{"formula": "YSc2ZrSb2", "sg": "I4mm", "xc": "r2SCAN", "calculated band gap [eV]": 0.00}